Calculated properties

Task: estimate the HSE result for calcium triphosphide (No. 12) (at the lattice parameters of BaP3).
Answer: ⟨dNN⟩ 2.451 Å and average of the 10 shortest interatomic distances from the Ca site 3.401 Å